hexagonal barium zirconium selenide, at 2 GPa by PBE => V/N 27.7 Å³ per atom
tetragonal Ba2ZrTiO6 (space group P4/mmm), +3% biaxial strain in the (001) plane by rigid-ion Morse (force field) => V/N 14.4 Å³ per atom